crystal & system & theory & remark & result \\
\hline
Al replacing Sc at the coincidence heterointerface of Al₃Sc(111) and the N-terminated (111) face of TiN & interface supercell with 1:4 surface cells, twist 0°, TiN strain components -3.4% and -3.4%, 1 antisite atom per 0.87 nm² & DFT-PBEsol & the same calculation in r2SCAN missed its lab check; an idealized interface, with no sites tried inside the TiN; the conductor would break within itself first & Rice-Wang change in the work of separation per antisite atom (negative if embrittling) (antisite atom on the Al3Sc fracture surface) 0.26 eV \\
amorphous HfSiO4 & reaction Hf-O + H2O → Hf-OH + H-O of one molecule with one Hf-O bond, at one 2.07 Å bond picked as typical, with the attacked Hf bonded to 6 O, and the leaving O to 3 Hf at angles of 98° and 138° to the bond & transition-state theory on r2SCAN+rVV10 & not checked against measurements; a learned potential made the glass; other bonds change too; may be several orders of magnitude too high; the search is unsure in glasses with a metal; the attacked bond doesn't fully break; no tunnelling or back reaction & log10 of the rate per bond in s⁻¹ (in equilibrium with the gas at 1 bar, 25 °C) -9.4 \\